* Ca2IrPt3Al4 (P-4m2), Mössbauer signal from 193Ir nuclei: r2SCAN meta-GGA isomer shift against Ir metal (Ir) 0.21 mm/s
* Y2Ir3Cu (R-3m), Mössbauer signal from 193Ir nuclei: r2SCAN meta-GGA isomer shift against Ir metal (Ir) 0.99 mm/s